At the revTPSS level, Mo2VSi2 [P4/mbm] (on the lattice of Ti2VSi2) shows a N(E) within ~0.2 eV of E_F of 0.881 states/eV per atom.
At the HSE06 level, HgSnZn2Te4 [C2/m] shows a calculated VBM–CBM gap of 0.0 eV.
According to MACE-MPA-0 (machine-learned potential), CaY2GaO [P4/mmm] (remark: without LO-TO splitting) has a highest phonon wavenumber at q = 0 (without LO–TO splitting) of 346 1/cm.
At the PBEsol level, UCo5Si3 [P4/mmm] shows a largest atomic spin magnetic moment of 0.601 Bohr magnetons.
At the CHGNet 0.3.0 (machine-learned potential) level, LaTaSbO6 [P312] (same cell size and shape as LaRuSbO6) shows a bulk modulus B of 126 GPa.
At the DD-RSH-CAM level, LuSbO4 [P21/c] shows a calculated VBM–CBM gap of 5.8 eV.
At the mBJ level, Sc2Se2Te [Immm] (+0.5% equibiaxial strain in (001)) shows a reciprocal of the direction-averaged inverse hole effective mass of 0.295 m₀.
According to SevenNet-l3i5 (machine-learned potential), LaCoRhPt3 [Imma] (remark: not the ground state) has a shear modulus (VRH average) of 56.76 GPa, a polycrystalline Young's modulus (Hill) of 153.2 GPa, a VRH Poisson's ratio of 0.350, a polycrystalline longitudinal sound velocity of 4.265 km s⁻¹, a transverse elastic wave velocity in the polycrystal of 2.049 km s⁻¹ and an elastic Debye temperature θ_D of 261.0 K.
At the PBEsol level, BaCoRhP2 [I-4m2] shows a calculated VBM–CBM gap of 0.0 eV.
According to TPSSh, Bi3SbSeTe5 [R3m] has a calculated VBM–CBM gap of 0.8 eV.
At the r²SCAN+rVV10 level, SrNi3O4 [Cmmm] shows a total magnetic moment per atom of 0.2 μ_B/atom.
According to HSE06, CdPt2Al [P4/mmm] (same cell size and shape as MgPt2Al) has a calculated VBM–CBM gap of 0.0 eV.
According to N12, C12H8Br2CuN4 [P-1] (remark: doubtful: it includes the strain energy of another functional's geometry) has a formation energy from the elements of 0.0 eV per atom.
According to SOGGA, Zr3Ta3In2 [I4mm] has a V/N of 20 Å3/atom.
According to rVV10, Sr3Bi2S4Te2 [R-3m] has a bulk modulus B of 40 GPa.
According to LDA, Ni12AlAs3 [P4/mmm] has a N(E) within ~0.4 eV of E_F of 0.761 states/eV per atom.